Simulation summary

- YInAl6O12 (P1): PBE alloy formation enthalpy from the Cm parent compounds InAl3O6 and YAl3O6 -0.555 meV/atom